First-principles data

DFT-PBE run on Mo2 Se1 Te3 (space group P3m1, #156), -0.75% biaxial strain in the (0001) plane finished: m_e* = 0.46 m0
DFT (r2SCAN) run on Al5 As2 P1 Sb2 (space group R3m, #160) finished: m_e* = 0.36 m0